Calculated properties

LDA run on (100)-oriented C54 titanium digermanide surface, film thickness 6.3 Å finished: density of states within about 0.2 eV of the Fermi level = 0.909 states/eV per atom
LDA (VWN) run on L11 NiCu (space group R-3m) (remark: doubtful) finished: density of states within about 0.2 eV of the Fermi level = 0.829 states/eV per atom, largest spin moment on one atom = 0.000 μB
LDA run on (001)-oriented C54 titanium disilicide surface (space group Fddd, orthorhombic), film thickness 8.5 Å finished: density of states within about 0.2 eV of the Fermi level = 0.750 states/eV per atom
PBE run on (100)-oriented PdNiSi2 surface (space group Pmn2_1, orthorhombic), film thickness 3.4 Å (remark: doubtful) finished: density of states within about 0.2 eV of the Fermi level = 0.478 states/eV per atom